Computed values

| Crystal | Symmetry | Method | Debye temperature from elastic wave velocities [K] |
|---|---|---|---|
| orthorhombic Ba<sub>2</sub>Cu<sub>3</sub>O<sub>5</sub> | Cmmm, no. 65 | SevenNet-0 (machine-learned potential) | 353.9 |
| monoclinic As<sub>3</sub>Cu<sub>2</sub>SbSn<sub>2</sub> | C2, no. 5 | PET-OMat-S (machine-learned potential) | 168.6 |
| orthorhombic AgCaNRhSr | Pmmm, no. 47 | MACE-MPA-0 (machine-learned potential) | 276.8 |
| rhombohedral Bi<sub>2</sub>SbTe | R-3m, no. 166 | DFT (PBEsol) | 147.2 |
| monoclinic MoV<sub>6</sub> | C2/m, no. 12 | DFT (PBEsol) | 357.1 |
| Zr4RuRh3 | Amm2 | r2SCAN meta-GGA | 339.4 |
| trigonal BaO<sub>6</sub>SbTa | P312, no. 149 | HSE06 hybrid DFT | 339.0 |
| Cs2NbCl4Br2 | I4/mmm | DFT (PBEsol) | 135.5 |
| Y2CoInGa | Cm | PET-OMat-S (machine-learned potential) | 221.0 |
| ScZrRuIr | Imm2 | DFT (PBEsol) | 365.4 |
| Sc2CrC2 | C2/m | DFT (PBEsol) | 621.8 |
| orthorhombic Al<sub>2</sub>CuNi<sub>2</sub>Ti | Amm2, no. 38 | DFT (PBEsol) | 444.5 |
| orthorhombic Au<sub>5</sub>LuY<sub>2</sub> | Amm2, no. 38 | PET-OMAD-S (machine-learned potential) | 197.0 |
| orthorhombic STe<sub>2</sub>Zn<sub>3</sub> | Imm2, no. 44 | DFT (PBEsol) | 254.8 |
| hexagonal Co<sub>12</sub>CuPd<sub>3</sub> | P-6m2, no. 187 | EAM (force field) | 354.6 |
| double perovskite La<sub>2</sub>NiO<sub>6</sub>Ti | - | DFT (PBEsol) | 485.5 |